Computed values

Task: estimate the r²SCAN-D4//ωB97X-D3(BJ) result for gaseous ZrCl2(NMe2)⁻ (singlet, anion of: dichloro(dimethylamido)zirconium).
Answer: electronic energy of the triplet relative to the singlet 0.05 eV

Q: What does HSE06 at r²SCAN's lattice give for C on Si's site next to Mg on Si's site in β-Si3N4 [P63/m] (charge 0, C1 symmetry, local vibrational mode: the 2nd highest of 4 found about its light atoms) (remark: further local modes may be missing)?
A: The harmonic wavenumber is 1243 cm-1.

Task: estimate the HSE06 on r²SCAN+rVV10 geometries result for zinc blende GaN with Dy on 8.33% of the cation sites (stress-free, one quasi-random Ga44Dy4N48 cell) (remark: not checked against measurements).
Answer: energy relative to the wurtzite phase 30.2 meV per formula unit

Task: estimate the hybrid DFT (HSE06) result for wurtzite AlN co-doped with Mg (25% of cation sites) and Si (25% of cation sites) (0 GPa, Al24Mg12Si12N48 quasirandom supercell, single configuration) (remark: the same calculation in r2SCAN+rVV10 missed its lab check).
Answer: electromechanical coupling kt² 7.3 %

Task: estimate the DFT (PBEsol) result for Ta on Ti's site in rock-salt TiN [Fm-3m] (remark: not checked against measurements).
Answer: relaxation volume 2.8 Å³, slope of the formation energy with tensile biaxial strain in the (001) plane -83 meV/% and slope of the formation energy with tensile strain under uniaxial stress along [100] -35 meV/%

Task: estimate the optB88-vdW//rev-vdW-DF2 result for CH2C(CH2)CH2O* → TMM* + O* on the Ru(10-11) surface (tmm: trimethylenemethane) (remark: the same calculation in rev-vdW-DF2 missed its lab check).
Answer: activation barrier from the adsorbed reactant 0.58 eV

Q: What does HSE06 on r²SCAN geometries give for a Zn atom (bonded to 5 O; 3.73 Å from the defect) at an O vacancy holding two H (charge +2; as one H on metal and a hydroxyl; the missing O was bonded to 2 Ga and 1 Zn; nearest metals Ga at 1.8 Å, Ga at 1.9 Å, Zn at 2.5 Å, Zn at 3.9 Å and Ga at 3.9 Å) in InGaZnO4 in the amorphous phase (remark: such values missed their lab check; a learned potential made the glass; the sign means little, as η is near 1)?
A: The quadrupole coupling C_Q of ⁶⁷Zn is -29.4 MHz.

Q: What does hybrid DFT (HSE06) give for Cl on N's site in wurtzite AlN [P63mc] (charge +1, spin 1/2, about Cs symmetry, nucleus: Al with 3 N at 1.85 to 1.87 Å, 1 Cl at 2.46 Å and 2 Al at 2.59 to 2.60 Å, with the most spin)?
A: The quadrupole coupling eQVzz/h of ²⁷Al is 10.8 MHz, the field-gradient asymmetry η is 0.32, the net spin on the atom (in its Voronoi cell) is 0.313 electrons, the net s spin on the atom (in its PAW sphere) is 0.031 electrons, the net p spin on the atom (in its PAW sphere) is 0.082 electrons and the net d spin on the atom (in its PAW sphere) is 0.025 electrons.

Task: estimate the B3LYP-D4/C-PCM with no outer waters result for [WO2F4]²⁻(aq) (octahedral, S = 0).
Answer: highest harmonic wavenumber 932 cm-1

Q: What does hybrid DFT (HSE06) give for O_i defect in amorphous In-Ga-Zn oxide, cation ratio In:Ga:Zn = 2:1:1 (site where it relaxes to a peroxide ion in the 0 charge state, with one O coordinated to In at 2.12 and 2.22 Å and the other to Zn at 2.01 Å and In at 2.16 Å) (remark: a learned potential made the glass; not checked against measurements, and a related check on crystals missed; a single hole may be bound too weakly; one site in one model)?
A: The transition level below conduction band (0/-1) is -0.26 eV, the transition level below conduction band (-1/-2) is 0.93 eV, the transition level above valence band (0/-1) is 2.51 eV and the transition level above valence band (-1/-2) is 1.32 eV.

Q: What does PBE0-D3(BJ)//ωB97X-D3(BJ) give for the gas-phase electron-impact dissociative ionization Ni(C2H4)(CO)3 + e⁻ → CO⁺ + Ni(C2H4)(CO)2 + 2e⁻ (remark: not checked against measurements)?
A: The thermochemical threshold energy at 0 K is 14.67 eV.

Q: What does PBEsol + transition-state theory with r²SCAN vibrations give for Pt2Si (diplatinum silicide) [I4/mmm] (no deviation from stoichiometry) (remark: the same calculation in r2SCAN missed its lab check on diffusion in compounds; a lower path may exist)?
A: The Arrhenius activation energy at 300 °C of the net-transport (not tracer) diffusivity of Si (in the basal plane) is 3.52 eV, the log10 of the net-transport (not tracer) diffusivity of Si in cm²/s at 100 °C (in the basal plane) is -49.6, the log10 of the net-transport (not tracer) diffusivity of Si in cm²/s at 300 °C (in the basal plane) is -33.0 and the log10 of the net-transport (not tracer) diffusivity of Si in cm²/s at 400 °C (in the basal plane) is -28.4.

Task: estimate the r²SCAN+rVV10 result for the reaction [C2H2N3]* + HfCl4 → Cl* + [C2H2N3]HfCl3 at a full inhibitor layer of 1,2,4-triazole (bound by triazole + OH* → C2H2N3* + H2O; 3.4 per nm²) on a-SiO2 (4.1 OH/nm²) (surface cell area 1.45 nm²) (remark: not checked against measurements; an unconfirmed saddle; one patch of a glass that a learned potential made; the slab has a lower form).
Answer: transition-state energy (relative to the separated reactants) 0.31 eV and activation barrier (from the adsorbed state) 1.90 eV

Task: estimate the r²SCAN+rVV10 result for Mo(CO)6 adsorbed on 4H-SiC(0001), with one OH on each top Si atom (0.98 nm² cell) (remark: on the hexagonally stacked one of this polytype's two terraces).
Answer: shortest distance from the molecule's O to the surface's H 2.36 Å and net Bader charge of the adsorbed molecule 0.00 e

Q: What does rev-vdW-DF2 give for solid Rh(C15H23Si2)(cod) (C15H23Si2 has SMILES C[Si](C)(C)c1cc([Si](C)(C)C)[c-]2ccccc12) (molecular crystal, P21/c symmetry, primitive-cell Z = 4, hypothetical structure with the Co analogue as template)?
A: The density is 1.409 g/cm³ and the lattice constant along the unique axis is 13.469 Å.

Q: What does r²SCAN-D4//ωB97X-D3(BJ) give for gaseous Si(CF3)F2 (name: difluoro(trifluoromethyl)silicon) (remark: not checked against measurements)?
A: The vertical ionization energy is 10.05 eV, the adiabatic ionization energy is 8.96 eV, the vertical electron affinity is 1.63 eV and the anion vertical detachment energy is 3.09 eV.

Q: What does HSE06 (partly with r²SCAN force constants) + T-matrix and Boltzmann transport give for interstitial Fe in diamond cubic silicon (neutral defect with 2 unpaired electrons, concentration 1 × 10²⁰ cm⁻³, T = 300 K, RTA) (remark: the same calculation in r2SCAN missed its lab check; leaves out scattering by the defect's spin or reorientation; from a small supercell, whose images affect the defect strongly)?
A: The phonon frequency (below which 50% of the heat is carried) is 1.7 THz and the phonon mean free path (below which 50% of the heat is carried) is 1600 nm.

Q: What does harmonic transition-state theory on r²SCAN+rVV10//rev-vdW-DF2 give for the reaction SiHI* → SiH* + I* on Co/Si-terminated CoSi(100) (remark: the same calculation in rev-vdW-DF2 missed its lab check on barriers; a bond is so stretched that an adsorbate may be little more than its pieces; the slab's lower magnetic state isn't used)?
A: The log10 of the forward rate constant in s⁻¹ (200 °C) is 9.5, the log10 of the forward rate constant in s⁻¹ (300 °C) is 9.9 and the log10 of the forward rate constant in s⁻¹ (400 °C) is 10.2.

Q: What does PBE0-D3(BJ)//ωB97X-D3(BJ) give for the gas-phase reaction e + TiF4 → TiF3 + F⁺ + 2e (remark: not checked against measurements)?
A: The thermochemical threshold energy at 0 K is 23.02 eV.

Task: estimate the DFT (r2SCAN) result for an H atom (neighbours Zn at 1.67 Å (which has 4 O), Zn at 1.74 Å (3 O); nearest O at 2.39 and 2.40 Å) with the most spin in its sphere at interstitial H (charge 0; as H on metal; nearest metals Zn at 1.7 Å, Zn at 1.7 Å, Zn at 2.4 Å, Zn at 2.5 Å and Zn at 2.9 Å) in non-crystalline In-Zn oxide of metal composition In:Zn = 1:5 (remark: a learned potential made the glass; the structure isn't a minimum in HSE06; this form is never the stable one in HSE06).
Answer: isotropic ¹H hyperfine coupling 633 MHz, principal ¹H hyperfine value (smallest in size) 632 MHz, principal ¹H hyperfine value (middle in size) 633 MHz and principal ¹H hyperfine value (largest in size) 634 MHz

Q: What does ωB97M-V//PBE0-D3(BJ) give for the gas-phase reaction GeMe3(OMe) → GeHMe3 + HCHO (remark: not checked against measurements)?
A: The reaction enthalpy at 298 K is 127.8 kJ/mol, the Gibbs energy of reaction at 298 K and 1 bar is 85 kJ/mol, the Gibbs energy of reaction at 500 K and 1 bar is 54 kJ/mol and the Gibbs energy of reaction at 700 K and 1 bar is 24 kJ/mol.

Task: estimate the DFT (LDA) result for rutile TiO2 ((100) film clamped to the lattice of SnO2, space group Pnn2) (remark: not checked against measurements).
Answer: strain energy relative to the stress-free cell 272.0 meV per formula unit, mean in-plane stress (positive if tensile) 15.2 GPa, strain imposed on the film's plane through the basal lattice constant (positive if tensile) 3.80 % and strain imposed on the film's plane through lattice constant c (positive if tensile) 9.34 %

Q: What does rev-vdW-DF2 give for CoO (cobalt(II) oxide) [R3m] (remark: not checked against measurements; has imaginary modes; open d shells are described poorly without a U)?
A: The harmonic free energy of formation at 200 °C (from solid Co and O2 gas at 1 bar) is -0.607 eV/atom, the harmonic free energy of formation at 300 °C (from solid Co and O2 gas at 1 bar) is -0.570 eV/atom and the harmonic free energy of formation at 400 °C (from solid Co and O2 gas at 1 bar) is -0.534 eV/atom.

Q: What does B3LYP-D4/C-PCM give for the reaction intermediate for Si–O bond cleavage by H2PO4⁻ in the SiO2 cluster model Si(OH)3-OSi(OH)3 in aqueous solution (3 further explicit waters, etchant at 1 mol/L, associative path; at this point: adduct)?
A: The Si-O distance (bond to the leaving group) is 1.662 Å.

Q: What does r²SCAN on r²SCAN+rVV10 geometries give for a C atom (bonded to 2 H and 2 C; one of 2 alike) of intact adsorbed (benzene)(1,3-cyclohexadiene)ruthenium on O(2×1)/Mo(110) with threefold-hollow adsorption at θ_O = 0.5 (θ = 0.89 nm⁻²) (remark: partly dissociated, with a bond stretched by over 18%; at best metastable, as a reacted form is lower)?
A: The Bader charge of C (ground state) is 0.04 e.

Task: estimate the DFT (r2SCAN) result for one N atom replacing one O atom in amorphous In-Ga oxide (In:Ga atomic ratio 1:5) (at the oxygen site whose three bonds to gallium measured 1.80, 1.85 and 1.95 Å before defect formation) (remark: a learned potential made the glass; not checked against measurements, and a related check on crystals missed; a single hole may be bound too weakly; one site in one model).
Answer: effective correlation energy U 1.25 eV

Task: estimate the PBEsol on r²SCAN geometries result for Si on Hf's site (3.2 Å into the amorphous HfO2 from the electrode's outer plane; nearest its centre are Si at 0.0 Å, O at 1.6 Å and O at 1.6 Å) in a stack of amorphous HfO2 film with Ti3AlC(001) top and bottom electrodes (remark: atoms' shifts narrowly missed their lab check; one small model of the interface; the stack's own moments are left out).
Answer: initial-state Ti 2p binding-energy shift caused by the defect (one atom 3.5 Å from the defect's centre) -0.04 eV, initial-state Hf 4f binding-energy shift caused by the defect (one atom 3.7 Å from the defect's centre) 0.28 eV and initial-state O 1s binding-energy shift caused by the defect (one atom 3.7 Å from the defect's centre) 0.18 eV

Task: estimate the r²SCAN+rVV10 result for a slab model of the orthorhombic Pca21 HfO2 (011) surface (free-standing, 8 cation layers) (P along c, adsorption of 1 NH2⁻ on the P+ surface and 1 H⁺ on the P− surface per 37 Å²) (remark: not checked against measurements).
Answer: surface stress along the cell's 5.22 Å edge (positive if tensile) -0.29 N/m, surface stress perpendicular to the cell's 5.22 Å edge (positive if tensile) 4.16 N/m and magnitude of the shear surface stress along the cell's 5.22 Å edge 0.08 N/m

Q: What does r²SCAN+rVV10 give for a free-standing (001) film of 10 cation layers cut from rutile (P42/mnm) TiO2 (at -2% biaxial strain, bare) (remark: not checked against measurements)?
A: The mean bond length of O bound to 2 cations (at the face with the lower vacuum level) is 1.85 Å and the mean Bader charge of O bound to 2 cations (at the face with the lower vacuum level) is -1.13 e.

Task: estimate the PBE0-D3(BJ)//ωB97X-D3(BJ) result for the bimolecular gas-phase exchange In(CH3)3 + SiH2Cl2 → In(CH3)2Cl + SiH2ClCH3 (remark: not checked against measurements).
Answer: reaction enthalpy at 298 K -78.7 kJ/mol

Q: What does r²SCAN on r²SCAN+rVV10 geometries give for a Si atom (in C3H9Si; bonded to 3 C, and to Ir of the surface) of the adsorbed product of the step SiHMe3 → SiMe3* + H* on adsorbate-free Ir(111) (θ = 0.98 nm⁻²) (remark: the product may have lower forms)?
A: The Bader charge of Si (ground state) is 2.54 e, the Bader charge of Si (with the core hole, counting its charge) is 1.43 e and the adsorbate's gain of Bader electrons with the core hole (which overstates the charge transfer) is 1.03.

Task: estimate the RPBE result for the asymmetric tilt GB with tilt axis [110], misorientation angle 34.3° and boundary planes (-6 6 5) and (1 -1 -3) in CsCl-type RuAl (remark: not checked against measurements).
Answer: grain boundary energy 1.6 J/m²